Simulation summary

elementary step cyclo[CCH(O)CHCHCHCH]* + O* -> cyclo[CCH(O)CCHCHCH]* + OH* on the Mo(111) surface / harmonic transition-state theory on optB88-vdW//rev-vdW-DF2 (remark: the same calculation in rev-vdW-DF2 missed its lab check on barriers) / base-10 logarithm of the per-site forward rate constant in s⁻¹ at 200 °C and unit coverages: -2.0 / base-10 logarithm of the per-site forward rate constant in s⁻¹ at 300 °C and unit coverages: 0.8 / base-10 logarithm of the per-site forward rate constant in s⁻¹ at 400 °C and unit coverages: 2.7 / log10 of the reverse rate constant in s⁻¹ at 300 °C, per site at unit coverages: 4.2
gas-phase dissociation Fe(acac)2⁺ → Fe(acac)⁺ + acac, acac: acetylacetonato / ωB97M-V//ωB97X-D3(BJ) (remark: not checked against measurements) / ΔE of dissociation at 0 K: 4.13 eV
cubic La6Pd13Zn4 (space group Im-3m), r2SCAN-optimized geometry / LAK + Boltzmann transport with a constant mean free path (remark: the same calculation in r2SCAN missed its lab check) / apparent charge-carrier density from the modulus of the mean Hall constant at 295 K: 4.09 ×10²² cm⁻³ / Hall mobility at 295 K divided by the mean free path in nm: 0.585 cm²/Vs
In-Zn-O in the amorphous phase (In:Zn at. ratio 5:1), O atom (neighbours In at 2.06 Å (which has 5 O), In at 2.10 Å (5 O), In at 2.18 Å (5 O)), melt-quench model no. 2, without defects / r2SCAN (remark: not checked against measurements; a learned potential made the glass) / initial-state chemical shift of the O 1s binding energy from its mean in the defect-free film: -0.19 eV
first intermediate in the aqueous cleavage of the Si-Ge bond of Si(GeH3)(OH)2-GeH3 (a cluster model of SiGe) by OH⁻ with N(CH3)4⁺, 3 further explicit waters, etchant at 1 mol/L, its parts already together, associative path; at this point: adduct / B3LYP-D4/C-PCM / Si–Ge(leaving group) distance: 2.606 Å
amorphous indium gallium oxide (In:Ga = 1:5 in atomic ratio) with interstitial oxygen, site that forms a peroxide in charge state 0, with one O bonded to Ga at 1.88 Å and In at 2.13 Å and the other to Ga at 1.96 and 1.98 Å / HSE06 (remark: a learned potential made the glass; not checked against measurements, and a related check on crystals missed; a single hole may be bound too weakly; one site in one model) / trap depth Ec − Et (0/1-): 1.17 eV / trap depth Ec − Et (1-/2-): 1.41 eV / trap level Et − Ev (0/1-): 2.02 eV / trap level Et − Ev (1-/2-): 1.77 eV
a-In–Ga–Zn–O with cation ratio In:Ga:Zn = 1:2:1, O atom (neighbours Ga at 1.81 Å (which has 4 O), Ga at 1.92 Å (5 O), In at 2.19 Å (6 O); 1.67 Å from the defect) at an O vacancy (charge +2; the missing O was bonded to 3 Ga; nearest metals Ga at 2.0 Å, Ga at 2.1 Å, Ga at 2.2 Å, Zn at 2.7 Å and Zn at 3.1 Å) / r2SCAN with a full core hole (remark: such values missed their lab check; a learned potential made the glass) / defect-induced shift of the same atom's O K-edge onset: 0.49 eV / change in oxygen K-edge X-ray absorption centroid energy from that of the same atom without the defect: -0.23 eV
Al replacing Si in the TiN(001) / a-SiO2 / TiN(001) stack with 1.7 O atoms per nm² in excess, distance to the outermost electrode plane 2.1 Å, interface 1, neighbours: 1 N, 3 O, sheet density 8.6×10¹³ cm⁻² / HSE06 (remark: one site in one model) / change in the electrode's Bader electron count caused by the defect: -0.58 / QTAIM atomic charge of Al: 2.55 e
imidazole adsorbed on Si(100)-(2×1), with one Cl on each dimer atom, adsorbed as the whole molecule, 0.85 per square nanometre / r2SCAN+rVV10 (remark: a bond of the surface opens) / shortest N(adsorbate)-Si(surface) bond length: 1.83 Å / maximum change in C–N bond length upon adsorption: -0.034 Å / largest change in C–C bond distance upon adsorption: -0.013 Å
distorted cubic TaN(100), bare, with adsorbed W(CO)6, adsorbed as the whole molecule, 0.65 per square nanometre / vdW-DF2 (remark: the same calculation in r2SCAN+rVV10 missed its lab check; the clean slab has a lower form in this method; may include a relaxation of the slab itself; the thin slab distorts; the surface is metastable, as it has a lower form) / adsorption energy (negative if bound): -1.44 eV
aqueous half-reaction [FeF4(H2O)2]⁻ + e⁻ ⇌ [FeF4]²⁻ + 2 H2O / ωB97M-V/SMD//B3LYP-D4 with no outer waters and a literature proton hydration energy (remark: this method missed its lab check; the method's mean absolute error on like measurements is 0.49 V) / standard reduction potential E° versus the standard hydrogen electrode: -0.23 V
gaseous HfHCl, name: chlorohydridohafnium / ωB97X-D3(BJ) / zero-point energy: 0.148 eV
α-quartz silicon(IV) oxide (space group P3_221), Sn atom occupying a Si lattice site neighboring a N atom occupying an O lattice site (SnSi–NO), charge 0, spin 1/2, about C1 symmetry, nucleus: O with 1 Si at 1.60 Å and 1 Sn at 1.92 Å, 3.12 Å from the atom with the most spin / PBEsol on HSE06 geometries / isotropic hyperfine interaction with the oxygen-17 nucleus: -3.32 MHz / uniaxial hyperfine constant b of the oxygen-17 nucleus (A∥ = a + 2b): -2.83 MHz / e²qQ/h for ¹⁷O: -5.54 MHz / local spin population from Voronoi analysis: 0.016 electrons
m-ZrO2 (space group P21/c) with substitutional La at 6.25% and Ge at 3.12% of cation sites plus charge-compensating vacancies at 1.56% of O sites, 0 GPa, Zr29La2GeO63 quasirandom supercell, single configuration / r2SCAN+rVV10 (remark: not checked against measurements) / energy above the polar orthorhombic phase (Pca2_1): -13.7 meV per formula unit
fluorine substituting for oxygen in amorphous indium gallium zinc oxide (In:Ga:Zn = 1:1:4), EF = EC, relative to ½F2 and ½O2, O site with Zn neighbors at 1.99, 2.03, 2.04 and 2.09 Å in the pristine host / DD-PBE0 (remark: a learned potential made the glass; not checked against measurements; one site in one model) / charged-state formation energy (q = +1): -0.48 eV / charged-state formation energy (q = -1): 0.23 eV
an isolated pair of neutral Na and Kr atoms, lowest electronic state found / scalar-relativistic r2SCAN / energy of the highest occupied orbital at an internuclear distance of 1.1 Å: -2.66 eV / energy of the highest occupied orbital at an internuclear distance of 1.2 Å: -2.73 eV / energy of the highest occupied orbital at an internuclear distance of 1.3 Å: -2.78 eV / energy of the highest occupied orbital at an internuclear distance of 1.4 Å: -2.77 eV / energy of the highest occupied orbital at an internuclear distance of 1.5 Å: -2.74 eV / energy of the highest occupied orbital at an internuclear distance of 1.6 Å: -2.71 eV
the gas-phase reaction Zr(NHMe)4 → Zr(NHMe)3 + NHMe / CCSD(T)//PBE0-D3(BJ) (remark: not checked against measurements) / BDE_298: 382.7 kJ mol⁻¹
an isolated pair of neutral V and Pb atoms, lowest electronic state found, relative to the separate atoms / scalar-relativistic PBE0 (remark: not checked against measurements) / pair potential V(r) at r = 0.3 Å: 10477.4 eV / pair potential V(r) at r = 0.35 Å: 6989.0 eV / pair potential V(r) at r = 0.4 Å: 4775.7 eV / pair potential V(r) at r = 0.45 Å: 3377.0 eV / pair potential V(r) at r = 0.5 Å: 2459.0 eV / pair potential V(r) at r = 0.6 Å: 1361.6 eV
moly disilicide (MoSi2), step edge parallel to [001] between (110) terraces, C11b structure, unreconstructed, one layer high, from the vicinal (210) surface with terraces 6.8 Å wide, mean over the Mo atoms with 8 neighbours within 3.13 Å / PBEsol / outward relaxation perpendicular to the vicinal surface relative to the bulk-terminated position: -0.08 Å / mean bond strain with respect to the bulk crystal: -1.1 % / centre of gravity of the occupied d states referenced to the Fermi energy: -2.33 eV
aluminium nitride (AlN), P atom occupying a N lattice site (PN), charge +1, spin 1/2, about C3v symmetry, nucleus: Al with 4 N at 1.90 to 1.91 Å, 3.1 Å from the atom with the most spin / PBEsol on HSE06 geometries (remark: the isotropic part lacks core polarization) / ²⁷Al isotropic hyperfine coupling constant: 9.67 MHz / ²⁷Al dipolar hyperfine coupling b (A∥ = a_iso + 2b): 0.31 MHz
metathesis reaction BCl3 + BH3 → BHCl2 + BH2Cl in the gas phase / CCSD(T)//ωB97X-D3(BJ) (remark: not checked against measurements) / ΔHTS (298 K, singlet, step 1 of 2, vs. separated reactants): -2.8 kJ mol⁻¹
In-Zn-O in the amorphous phase (In:Zn at. ratio 1:1), O atom (bonded to 2 In and 1 Zn; to 3 In and 1 Zn without the defect; 2.17 Å from the defect) at an O vacancy (charge +2; the missing O was bonded to 3 In and 1 Zn; nearest metals Zn at 2.1 Å, In at 2.4 Å, In at 2.6 Å, In at 2.7 Å and Zn at 2.8 Å) / LAK on r2SCAN geometries (remark: such values missed their lab check; a learned potential made the glass) / ¹⁷O quadrupole coupling C_Q (eQV_zz/h): 5.14 MHz
TiO2 (rutile), (101) film at -3% biaxial strain, space group P21/c, the ideal rutile cell's axes / LDA (remark: the same calculation in r2SCAN+rVV10 missed its lab check; r2SCAN+rVV10 missed a lab check of how strain shifts anatase's soft mode; undoped rutile TiO2 comes out much too soft) / soft-mode frequency ωs in the a direction: 125 cm⁻¹ / frequency of the soft mode polarized along b: 93 cm⁻¹ / soft TO mode frequency for E ∥ c: 125 cm⁻¹ / a-axis soft-mode contribution normalized to the a-axis ionic dielectric constant: 0.85 / soft-mode fraction of the ionic dielectric constant along b: 0.20 / soft-mode fraction of the ionic dielectric constant along c: 0.43
4H-carborundum, Be atom occupying a C lattice site (BeC), at the k site of C, total magnetic moment 3 μ_B for q = +1 and 2 μ_B for q = 0 / HSE06 (remark: one charge is never the lowest (negative U); the same atoms are lower as another defect; the spin is unsure; such values missed their lab check) / FWHM at 0 K of the luminescence from electron capture by a centre of charge +1: 0.39 eV / emission bandwidth at 0 K for hole capture by a center of charge 0: 0.40 eV